Simulation summary

Formula  Symmetry  Case  Functional  Remark  Result  lab value
orthorhombic Ni$_{2}$PtPd  Cmmm  -  LAK  -  net moment 0.6 μB per atom  -
monoclinic Ta$_{2}$LiKO$_{6}$  C2  +2% biaxial strain in the (010) plane  PBEsol  -  volume 14 Å³ per atom  -
InSc3O6  Pm  -  GW (G0W0@PBEsol)  -  calculated band gap 4.2 eV  -
WS$_{2}$  -  two-dimensional crystal  r2SCAN+rVV10  -  ionization potential 6.0 eV  -
tetragonal Cu$_{6}$Gd$_{2}$P$_{5}$  I4/mmm  -  PBE+U  -  largest spin moment on one atom 6.900 μB  -
SnGeSe2  P4mm  -  rev-vdW-DF2  -  density 5.604 g/cm³; mean distance to the nearest neighbour 2.759 Å; lattice constant a 5.018 Å; lattice constant c 4.110 Å; mean distance from the Se site to its 4 nearest neighbours 2.800 Å  -
trigonal Ga$_{2}$SeS  P$\bar{3}$m1  -  r2SCAN+D3(BJ)  -  calculated smallest direct gap 1.699 eV  -
monoclinic AlGaS$_{3}$  Cc  +1.5% biaxial strain in the (001) plane  GLLB-SC  -  mean electron mass 0.41 electron masses  -
CrB  Cmcm  -2% uniaxial strain along [010]  PBEsol  -  calculated band gap 0.0 eV  unstrained CrB (orthorhombic, Bf type, Cmcm): band gap 0 eV (metallic, no gap)
tetragonal NbTiCa$_{2}$O$_{6}$  P4/mmm  -  PBE  doubtful: it includes the strain energy of another functional's geometry  energy of formation -3.0 eV per atom  -
rhombohedral ZnMgO$_{2}$  R3m  +2% biaxial strain in the (10-10) plane  rigid-ion Morse (force field)  -  volume 12 Å³ per atom  -
Na4AgF3Br2  Immm  -  PBEsol  without LO-TO splitting  top optical phonon 289 cm⁻¹  -
rhombohedral CuNiMn$_{2}$  R3m  +1.2% shear strain between [0001] and [11-20]  r²SCAN  -  mean distance to the nearest neighbour 2.408 Å; shortest distance from Ni to its first shell of neighbours 2.463 Å; longest distance from Ni to its first shell of neighbours 2.528 Å  -
tetragonal Tl$_{2}$FBr  P4/mmm  -  PBEsol  -  volume 30 Å³ per atom  -
cubic AgMgBaN  F$\bar{4}$3m  -  PBEsol  -  energy of formation 0.4 eV per atom  -
trigonal Ga$_{3}$InTeSe$_{3}$  P3m1  +2% uniaxial strain along [11-20]  PBE+D3(BJ)  -  mean transverse strain -0.493 %  -
orthorhombic Mo$_{3}$TiN$_{2}$  Imm2  -1% biaxial strain in the (001) plane  PBE  -  lattice constant a 4.203 Å; lattice constant b 4.220 Å; lattice constant c 8.044 Å; density 8.467 g/cm³; mean distance to the nearest neighbour 2.096 Å; shortest distance from Mo to its first shell of neighbours 2.102 Å  -
tetragonal Hf$_{5}$CN$_{4}$  I4/mmm  -1.5% uniaxial strain along [110]  PBE  -  mean transverse strain 0.245 %  -
tetragonal Zr$_{2}$LaNaO$_{6}$  P4/mmm  -  revTPSS  doubtful  hole mass (harmonic mean over directions) 1.409 m_e  -
trigonal Al$_{3}$Ga$_{2}$InN$_{6}$  P3m1  -  LDA  doubtful: it includes the strain energy of another functional's geometry  energy of formation -1.1 eV per atom  -
SrRuO3  I4/mcm  -  WC  doubtful: it includes the strain energy of another functional's geometry  energy relative to the Cmcm structure -27.01 meV/atom  -
HfTa4C5  R-3m  -0.5% biaxial strain in the (0001) plane  PBE  -  density of states within about 0.2 eV of the Fermi level 0.274 states/eV per atom  -
rhombohedral HfSrC$_{3}$N$_{6}$  R3  -  PET-OMAD-S (machine-learned potential)  -  elastic constant C44 23.73 GPa; Poisson's ratio (Hill average) 0.274; longitudinal speed of sound in a polycrystal 4.101 km/s; transverse speed of sound in a polycrystal 2.288 km/s; elastic Debye temperature 301.4 K  -
ZrPtS2Se2  -  sheet  r²SCAN  -  mean electron mass 0.40 electron masses  -